DFT results

crystal, symmetry, theory, PtNiGa–PtCoGa mixing energy (C2/m endmembers as reference) [meV atom⁻¹]
triclinic Pt2CoNiGa2, No. 2, PET-OMat-S (machine-learned potential), 12.79